In₂AsAlSb₄ (Pm) was studied in r²SCAN+SOC, where its DOS within ~0.2 eV of EF equals 0.051 states/eV per atom.